Computed values

[HISS] NiRb2As2 [Cmcm]: computed band gap = 1.99 eV
[HSE06 hybrid DFT] Pd2Co3Fe [P3m1]: computed band gap = 0.00 eV
[HSE06 hybrid DFT] Al2InAsSb2(010) surface [Imm2], slab thickness = 12.9 Å: computed band gap = 1.27 eV
[r2SCAN meta-GGA] PtIn5 [I4/mcm], (100) surface, 7.0 Å film: computed band gap = 0.00 eV
[vdW-DF] Ga5In3As7Sb [Pm]: computed band gap = 0.00 eV
[WC] CsHBr2 [I4/mcm]: computed band gap = 4.78 eV
[r2SCAN meta-GGA] Pd2S3 [Pmmn]: computed band gap = 0.33 eV
[HSE06 hybrid DFT] AuFeLa3 [C2/m]: computed band gap = 0.00 eV